Simulation summary

crystal  case  method  remark  result
a-InZnO (In:Zn = 1:2)  O atom (bonded to 3 Zn; 2.63 Å from the defect) at an O vacancy (charge 0; the missing O was bonded to 3 Zn; nearest metals Zn at 1.5 Å, Zn at 1.7 Å, Zn at 1.7 Å, Zn at 2.9 Å and Zn at 3.2 Å)  DFT (r2SCAN)  not checked against measurements; a learned potential made the glass; with the core hole its sign may differ  initial-state O 1s binding-energy shift (relative to its element's mean in the defect-free film) -0.28 eV; initial-state O 1s binding-energy shift (relative to the same atom without the defect) 0.12 eV
gaseous BiF2  name: bismuth difluoride  binary-encounter-Bethe (BEB) theory on Hartree-Fock orbitals with an ωB97M-V threshold  this method missed its lab check  peak total electron-impact ionization cross section 5.65 Å²
atomic Ni adsorbate on the Si termination of NiSi2(111) after preadsorption of CH3 to a surface density of 5.2 per nm²  1.15 nm² surface supercell  rev-vdW-DF2  -  shortest bond from adsorbate Ni to surface Si 2.21 Å; shortest bond from adsorbate Ni to surface Ni 2.57 Å
gaseous Mo(EtCp)2H  name: bis(ethylcyclopentadienyl)hydridomolybdenum  binary-encounter-Bethe (BEB) theory on G0W0 levels//ωB97X-D3(BJ)  not checked against measurements  total electron-impact ionization cross section at 8 eV 0.868 Å²; total electron-impact ionization cross section at 10 eV 2.58 Å²; total electron-impact ionization cross section at 12 eV 4.98 Å²; total electron-impact ionization cross section at 15 eV 10.3 Å²; total electron-impact ionization cross section at 20 eV 19.8 Å²; total electron-impact ionization cross section at 30 eV 33.1 Å²
aqueous-phase scission of the Si-O linkage by HF2⁻ in the Si(CH3)(OH)2-OSiH3 cluster representing an organosilicate low-κ dielectric  plus 4 explicit H2O, etchant conc. 1 M, proceeding associatively  r2SCAN-D4/SMD//B3LYP-D4  this method missed its lab check; the change with temperature is unreliable  log10 of the Eyring rate per bond in s⁻¹ (80 °C, 1 mol/L of etchant) 4.3
zinc blende ZnS  hydrogen interstitial defect (H_i), charge -1, C2v symmetry, local vibrational mode: the 2nd highest of 3  PBEsol at r2SCAN's lattice  -  harmonic wavenumber (64-site cell, one k-point) 1022 cm-1
monoclinic HfO2  iron interstitial defect (Fe_i), total magnetic moment 4 μB for q = +2 and 3 μB for q = +1  DD-r2SCAN  such values missed their lab check  emission width at 0 K (electron capture at charge +2) 0.51 eV
amorphous In2O3 (a-In2O3)  In atom (bonded to 5 O; 3.51 Å from the defect) at interstitial H (charge -1; as H on metal; nearest metals In at 1.9 Å, In at 2.1 Å, In at 2.9 Å, In at 3.3 Å and In at 3.4 Å)  DFT (r2SCAN)  not checked against measurements; a learned potential made the glass; usually not the lowest form at this charge; without the cell's charged background, about 0.2 eV higher per unit of positive charge; with the core hole its sign may differ  initial-state In 1s binding-energy shift (relative to its element's mean in the defect-free film) -0.08 eV; initial-state In 1s binding-energy shift (relative to the same atom without the defect) 0.01 eV
H interstitial near the amorphous Al2O3/amorphous SiO2 interface  distance to interface 1 = 3.0 Å, in a-Al2O3, CN(O) = 1 at q = +1, CN(Al) = 2 at q = -1  TASK  one site in one model; a metastable level in HSE06; includes a wider rearrangement of the stack; the H stays a proton, with its electrons on the stack's own atoms; the same calculation in HSE06 missed its lab check  transition level above valence band of amorphous Al2O3 (0/-1) 2.12 eV
the reaction CH3CH(CH3)OH* → CH3C(CH3)OH* + H* on Mo(110) precovered with 2.3 acac per nm²  1.75 nm² cell, acac: acetylacetonate  harmonic transition-state theory on r2SCAN+rVV10//rev-vdW-DF2  the same calculation in rev-vdW-DF2 missed its lab check on clean surfaces' barriers; the layer has a lower arrangement that the search missed; the barrier may be too high, as the path starts above the reactants' lowest state; may be too fast, as any rise to the separated fragments isn't counted  log10 of the forward rate constant in s⁻¹ (200 °C) 2.7; log10 of the forward rate constant in s⁻¹ (300 °C) 4.5; log10 of the forward rate constant in s⁻¹ (400 °C) 5.8; log10 of the reaction probability per collision from the gas (300 °C, if the layer doesn't block it) -6.0
OH-terminated amorphous InGaZnO4 (6.9 OH nm⁻²)  band of the O-H stretch of OH bonded to Ga (one mode per cell) at the reacting site before the step O-H* + O-SiH3* → (O)2SiH2* + H2 (earlier: SiH3(NiPr2) binds at O-H and loses NiPr2 as HNiPr2), 1.2 nm² supercell  rev-vdW-DF2  not checked against measurements; one small patch, and a learned potential made the glass  infrared intensity (per cell, field normal to the surface) 3.3 km/mol
bare NiAl(110)  ordered monolayer of the thiol C12H10S (R-SH → RS* + ½ H2, R = biphenyl-4-yl), 4.33 molecules per nm², 2 per cell  rev-vdW-DF2  this kind of calculation missed its lab check  monolayer thickness (from the uncoated surface's top atom to the molecules', not counting H) 9.6 Å
a single Ta adatom on Ir(111) under 1.5% of biaxial compression  -  RPBE  not checked against measurements  hopping diffusion barrier in the easiest direction 0.529 eV
WS2  PKA on the W sublattice, 2H phase, S coordination 6, 150 atoms, 0 K, r2SCAN+rVV10 a and c, recoil ~3° from the direction of one bond, toward the neighbour, 3° from the nearest bond, polar angle 130° from c, impact parameter 0.1 Å relative to the S atom 2.4 Å ahead, one trajectory, recoil energy 27.1 eV  r2SCAN molecular dynamics  -  distance of the struck atom from its site (at 9.47 fs) 0.49 Å; distance of the struck atom from its site (at 14.15 fs) 0.71 Å; distance of the struck atom from its site (at 18.99 fs) 0.91 Å; distance of the struck atom from its site (at 28.65 fs) 1.23 Å; distance of the struck atom from its site (at 42.26 fs) 1.65 Å; distance of the struck atom from its site (at 63.83 fs) 2.31 Å
amorphous oxide with a metal composition of In:Ga:Zn = 2:3:1  Ga atom (bonded to 4 O at 1.83 to 1.88 Å) (the higher in coupling of 2 such), no defects, quench #8  DFT (r2SCAN)  such values missed their lab check; a learned potential made the glass  quadrupole coupling C_Q of ⁷¹Ga 20.5 MHz; field-gradient asymmetry η 0.73
O_i defect in amorphous In-Ga-Zn oxide, cation ratio In:Ga:Zn = 5:1:6  site adopting a peroxide structure at charge 0, where one O sits 1.97 and 1.99 Å from two Zn and the other 2.15 and 2.24 Å from two In, electron chemical potential at the CBM, energies relative to ½O2  hybrid DFT (HSE06)  a learned potential made the glass; not checked against measurements, and a related check on crystals missed; one site in one model; includes a lasting rearrangement of the glass  formation energy (charge -2) -0.33 eV